Computed values

According to DFT (r2SCAN), CaAg3 (Pmmn) has an Ag–Ag nearest-neighbor distance of 2.88 Å and a shortest Ca–Ag distance of 3.09 Å. According to DFT (r2SCAN), ScCo5Al4 (P4/mmm) has a shortest Co–Al distance of 2.46 Å and a shortest Sc–Co distance of 2.66 Å.